We ran PBEsol on orthorhombic Bi2Nb3TaP2 (Pmm2) and found that its density of states within about 0.4 eV of the Fermi energy is 0.453 states/eV per atom. When hexagonal WSiC2 (P6_3mc) is calculated with LDA, the density of states within about 0.4 eV of the Fermi energy is 0.453 states/eV per atom. We ran TPSS on monoclinic PbSiSnGe (Pm) (m/n superlattice, m = 2, n = 2) and found that its density of states within about 0.4 eV of the Fermi energy is 0.190 states/eV per atom. When hexagonal Ir3LuB2 (P6/mmm) is calculated with SCAN, the density of states within about 0.4 eV of the Fermi energy is 0.271 states/eV per atom. When trigonal MoNbCSi (P3m1) is calculated with PBEsol, the density of states within about 0.4 eV of the Fermi energy is 0.606 states/eV per atom. When monoclinic ReMoS2TeSe (Pm) (m/n superlattice, m = 1, n = 1) is calculated with PBE+D3(BJ), the density of states within about 0.4 eV of the Fermi energy is 0.423 states/eV per atom. When monoclinic PtPdTe2 (P2_1/m) is calculated with PBEsol, the density of states within about 0.4 eV of the Fermi energy is 0.486 states/eV per atom. When trigonal AlWN2 (P3m1) is calculated with r2SCAN, the density of states within about 0.4 eV of the Fermi energy is 0.554 states/eV per atom.